| compound | case | theory | result |
|---|---|---|---|
| hydrogen-passivated silicon (110) surface outside the reaction site | reaction Br* + H* → HBr(g) (recombinative desorption) at two bonded surface atoms (Si-Br and Ge-H), 1.25 nm² cell | r²SCAN+rVV10 | TS distance between the Br and H atoms that become bonded 1.47 angstrom; TS bond length of the Ge–H bond that is cleaved 2.55 angstrom; TS bond length of the Si–Br bond that is cleaved 2.72 angstrom; lower bound on the imaginary mode frequency at the first-order saddle point 76 cm-1 |
| pristine Al(111) surface | etch step HBr(g) → Br (on 1 Al) + H (on 3 Al) (HBr breaking its H-Br bond), 1.10 nm² cell | r²SCAN+rVV10 | Br-H separation at the saddle point (bond broken in the reaction) 1.63 angstrom; lower bound for the TS imaginary mode (magnitude) 360 cm-1 |